{"formula": "the reaction SiN(CH3)2* + H* → HN(CH3)2* + Si* on Si-terminated NbSi2(10-12)", "xc": "optB88-vdW//rev-vdW-DF2", "remark": "the same calculation in rev-vdW-DF2 missed its lab check; the saddle is only one stage's, and another may be higher; DFT didn't follow the whole path", "activation energy E_a (reference: reactants adsorbed separately) [eV]": 1.40}
{"formula": "AlN (aluminium nitride)", "sg": "P63mc, No. 186", "case": "recoiling N atom, wurtzite phase, primary knock-on atom with 4 Al nearest neighbors, 192-atom simulation cell, T = 0 K, initial velocity toward one of them ~3° off the bond, 3° from the vector to a nearest neighbor and 71° from the c-axis, aimed 0.1 Å wide of the Al atom 1.9 Å ahead, one 39.1 eV recoil event", "xc": "r²SCAN molecular dynamics", "PKA displacement at t = 293.92 fs [angstrom]": 0.13}
{"formula": "gas-phase reaction Al(hfac)I2 → AlI2 + hfac", "case": "hfac: hexafluoroacetylacetonate", "xc": "r²SCAN-D4//PBE0-D3(BJ)", "remark": "not checked against measurements", "molar enthalpy of reaction at 298 K [kJ mol⁻¹]": 535.3}
{"formula": "H atom transfer from adsorbed AlH(CH3)2I to the Al-terminated Al3Ta(110) surface, leaving Al(CH3)2I*", "xc": "harmonic transition-state theory on r²SCAN+rVV10//rev-vdW-DF2", "remark": "the same calculation in rev-vdW-DF2 missed its lab check on barriers; the saddle is mainly another motion than the bond's breaking", "200 °C forward rate constant, log10(k/s⁻¹)": 6.8, "300 °C forward rate constant, log10(k/s⁻¹)": 7.5, "400 °C forward rate constant, log10(k/s⁻¹)": 8.0, "lg(k_rev/s⁻¹) at 300 °C, site-normalised, unit coverages": 7.1}
{"formula": "atomic C adsorbed on Al/Ni-terminated NiAl(110) precovered with 4.3 CO per nm²", "case": "cell cross-section 0.94 nm^2", "xc": "rev-vdW-DF2", "remark": "this method missed its lab check on clean surfaces", "E_f (vs. CH4(g), H2(g)) [eV]": 2.26, "change in adsorbate binding energy from the clean surface (positive = weakened, negative = strengthened) [eV]": 0.25}
{"formula": "a-Al2O3 (7.2 OH/nm²)", "case": "reaction [C2H3O2]* + WCl5 → Cl* + [C2H3O2]WCl4* at a full inhibitor layer of acetic acid (bound by AcOH + OH* → C2H3O2* + H2O; 5.4 per nm²), less one molecule per cell,, A = 1.11 nm², P = 10 Pa", "xc": "transition-state theory on HSE06-D3(BJ)//r²SCAN+rVV10", "remark": "not checked against measurements; from a constrained structure, not a true saddle; one patch of a glass that a learned potential made; the product can fall back, so it assumes a further step that takes 1 s; the reference layer relaxed to a lower form; the slab has a lower form; with estimated vibrations", "log10 of net reaction events per site per second at 250 °C, disregarding competing reactions": -11.7, "log10 of net reaction events per site per second at 400 °C, disregarding competing reactions": -11.4, "log10 of net reaction events per site per second at 550 °C, disregarding competing reactions": -11.9}
{"formula": "O-deficient orthorhombic Pca2_1 Hf0.25Zr0.75O2 with uncompensated vacancies on 6.25% of the O sites", "case": "σ = 0, Zr24Hf8O60 SQS (one configuration), monodomain, direction 1 = longest axis, direction 3 = +P defined from the fluorite structure", "xc": "r²SCAN+rVV10", "clamped-ion piezoelectric stress constant e33 [C m⁻²]": 0.64, "e33, ionic part [C m⁻²]": -2.81, "unrelaxed-ion elastic constant C33 [GPa]": 399}
{"formula": "a-Si3N4 slab terminated by NH2 (4.3 nm⁻²) and NH (4.3 nm⁻²)", "case": "tetrakis(dimethylamido)titanium adsorbed on a full inhibitor layer of acetylacetone (enol) (bound by Hacac + NH2* → C5H7O2* + NH3; 3.4 per nm²), simulation cell cross-section 1.16 nm²", "xc": "transition-state theory on r²SCAN+rVV10", "remark": "not checked against measurements; one patch of a glass that a learned potential made; the slab has a lower form; with estimated vibrations", "Arrhenius E_des for intact molecular desorption at 250 °C [eV]": 0.62, "base-10 logarithm of the Arrhenius A factor for non-dissociative desorption in s⁻¹ at 250 °C": 18.8, "log10 of the molecular desorption rate constant in s⁻¹ at 150 °C": 11.5, "log10 of the molecular desorption rate constant in s⁻¹ at 250 °C": 12.9}